formula	space group	method	DOS near EF (about ±0.4 eV) [states/eV per atom]
trigonal Ti3Ta5C4	P3m1, #156	revPBE	0.618